Computed values

- TiMo₃C₂Si₂ in P3m1, trigonal, Fe substitutional on Mo (site 2 of 3), 8.33% Fe doping: PBEsol lattice constant a 3.076 Å, lattice constant c 12.09 Å, mean distance from the doped site to its 3 nearest neighbours 1.945 Å, change in volume per atom -1.233 %